TPSSh predicts that YAgSe2 (space group C2/m, No. 12) (under biaxial strain of +3% in the (100) plane, other dimensions fixed) has a calculated band gap of 2.5 eV.

DFT (r2SCAN) gives HfZrGe2O8 (space group P-42m, No. 111) an energy of formation of -2.6 eV/atom.

DFT-PBEsol predicts that Sb4Te4Se3S (space group P1, No. 1) has a lattice constant a of 7.282 Å, a lattice constant b of 7.589 Å, a lattice constant c of 7.820 Å, a density of 6.068 g/cm³, a mean distance to the nearest neighbour of 2.647 Å and a shortest distance from Se to its first shell of neighbours of 2.588 Å.

DFT-PBEsol gives MnRh2SeO8 (space group P2/m, No. 10) (remark: doubtful) a volume of 10 Å³/atom.

r2SCAN-L gives NbInF3 (space group Pm-3m, No. 221) a density of states within about 0.2 eV of the Fermi level of 1.385 states/eV per atom.

DFT (r2SCAN) predicts that Sc3GaAl2N6 (space group Cm, No. 8) (uniaxially strained by +1.6% along [001], zero transverse strain) has a hole mass (harmonic mean over directions) of 0.634 m_e, an energy relative to the unstrained cell of 2.897 meV/atom and a uniaxial stress, positive in tension of 5.045 GPa.

DFT (r2SCAN) gives Cu2GaBSe4 (space group Ama2, No. 40) a density of states within about 0.4 eV of the Fermi level of 0.074 states/eV per atom.

EAM (force field) gives MgZr4Co5 (space group P4/mmm, No. 123) a shear modulus (Hill average) of 39.00 GPa, a Young's modulus (Hill average) of 105.2 GPa, an elastic constant C11 of 136.4 GPa, an elastic constant C12 of 105.6 GPa, an elastic constant C13 of 105.6 GPa and an elastic constant C33 of 135.8 GPa.

GW (G0W0@HSE06) predicts that GaAs5Se6Te3 (space group P3m1) (+3% biaxial strain in the (0001) plane, other dimensions held) (remark: doubtful: the result may have an error that comes from the set-up or the analysis) has a calculated band gap of 0.7 eV.

hybrid DFT (HSE06) predicts that Mn3Si (space group P6_3/mmc, No. 194) (120° magnetically ordered state) (remark: doubtful: it includes the strain energy of another functional's geometry) has an energy relative to the parallel start of -292.9 meV per Mn atom.

MVS predicts that Ca3SeTe2 (space group P-3m1, No. 164) has a calculated band gap of 2.2 eV.

DFT (LDA) gives CsRbNaYCl6 (space group F-43m, No. 216) ((001) plane strained biaxially by -2.4%) (remark: doubtful) a hole mass (harmonic mean over directions) of 1.543 m_e.

DFT (r2SCAN) predicts that Ti5WMn4 (space group P4/mmm, No. 123) (pressurized to 4 GPa) has a volume of 13 Å³/atom.

SevenNet-0 (machine-learned potential) gives Li2SnGeTe4 (space group Cm, No. 8) (remark: without LO-TO splitting) a top optical phonon of 305 cm-1.

EAM (force field) gives Ta5Pt (space group C2/m) a bulk modulus of 190 GPa.

rVV10 gives C2N2O3 (space group Pnma) (remark: without LO-TO splitting) a top optical phonon of 2159 cm-1.